Computed values

MgZn3SeTe3 (R3m) by WC (remark: doubtful: it includes the strain energy of another functional's geometry) -> enthalpy of formation -0.6 eV/atom
Cd4ZnHgSe6 (P1) by r²SCAN -> enthalpy of formation -0.7 eV/atom
RhZn2In (I-4m2) by HSE06 -> enthalpy of formation -0.4 eV/atom
Hf2FeCu (Fm-3m) by PBEsol -> enthalpy of formation -0.2 eV/atom
TiTaNiAu (P4mm) by LAK -> enthalpy of formation -0.3 eV/atom
Zr2PdNi3In2 (P-4m2) by r²SCAN -> enthalpy of formation -0.5 eV/atom
SrCaC2O6 (R-3) by HSE06 -> enthalpy of formation -2.4 eV/atom
BaPdP (P6_3/mmc) by PET-MAD-S 1.6 (machine-learned potential) -> enthalpy of formation -1.1 eV/atom